Computed values

When Ca2Ge2Sb (space group No. 127) is calculated with r2SCAN+rVV10, the reflectance at a wavelength of 450 nm is 49 %, the reflectance at a wavelength of 550 nm is 57 %, the reflectance at a wavelength of 633 nm is 53 % and the reflectance at a wavelength of 650 nm is 52 %.
We ran r2SCAN on Al3BaGe (space group No. 107) and found that its reflectance at a wavelength of 450 nm is 59 %, its reflectance at a wavelength of 550 nm is 57 %, its reflectance at a wavelength of 633 nm is 57 % and its reflectance at a wavelength of 650 nm is 57 %.
When Ga3ZnPd4Sr2 (space group No. 115) is calculated with r2SCAN, the reflectance at a wavelength of 450 nm is 53 %, the reflectance at a wavelength of 550 nm is 69 %, the reflectance at a wavelength of 633 nm is 71 % and the reflectance at a wavelength of 650 nm is 71 %.
We ran r2SCAN on Cu3Ni2La (space group No. 191) and found that its reflectance at a wavelength of 450 nm is 57 %, its reflectance at a wavelength of 550 nm is 61 %, its reflectance at a wavelength of 633 nm is 61 % and its reflectance at a wavelength of 650 nm is 62 %.
We ran r2SCAN on MoTi4C4N (space group No. 166) and found that its reflectance at a wavelength of 450 nm is 42 %, its reflectance at a wavelength of 550 nm is 37 %, its reflectance at a wavelength of 633 nm is 37 % and its reflectance at a wavelength of 650 nm is 37 %.
When InPt7Sb2 (space group No. 139) is calculated with r2SCAN, the reflectance at a wavelength of 450 nm is 58 %, the reflectance at a wavelength of 550 nm is 62 %, the reflectance at a wavelength of 633 nm is 66 % and the reflectance at a wavelength of 650 nm is 66 %.
When Zn3Al4 (space group P6/mmm) is calculated with r2SCAN, the reflectance at a wavelength of 450 nm is 90 %, the reflectance at a wavelength of 550 nm is 90 %, the reflectance at a wavelength of 633 nm is 90 % and the reflectance at a wavelength of 650 nm is 90 %.
When SnIn2YSe4 (space group No. 10) is calculated with r2SCAN+rVV10, the reflectance at a wavelength of 450 nm is 41 %, the reflectance at a wavelength of 550 nm is 41 %, the reflectance at a wavelength of 633 nm is 37 % and the reflectance at a wavelength of 650 nm is 36 %.
We ran r2SCAN on Zn2Mg9Ba (space group No. 141) and found that its reflectance at a wavelength of 450 nm is 80 %, its reflectance at a wavelength of 550 nm is 77 %, its reflectance at a wavelength of 633 nm is 76 % and its reflectance at a wavelength of 650 nm is 76 %.
When GaIr2Sc (space group No. 123) is calculated with r2SCAN, the reflectance at a wavelength of 450 nm is 51 %, the reflectance at a wavelength of 550 nm is 50 %, the reflectance at a wavelength of 633 nm is 52 % and the reflectance at a wavelength of 650 nm is 51 %.
When LaSc5Sb6 (space group C2/m) is calculated with r2SCAN+rVV10, the reflectance at a wavelength of 450 nm is 43 %, the reflectance at a wavelength of 550 nm is 43 %, the reflectance at a wavelength of 633 nm is 44 % and the reflectance at a wavelength of 650 nm is 44 %.
We ran r2SCAN on GaCo2Ti2 (space group No. 71) and found that its reflectance at a wavelength of 450 nm is 57 %, its reflectance at a wavelength of 550 nm is 58 %, its reflectance at a wavelength of 633 nm is 57 % and its reflectance at a wavelength of 650 nm is 57 %.